[r2SCAN+U] Ca2NiPoO6 (space group P21/c): E_f = -2.0 eV/atom
[r2SCAN] intermetallic Sc2CuAu (space group Fm-3m): E_f = -0.6 eV/atom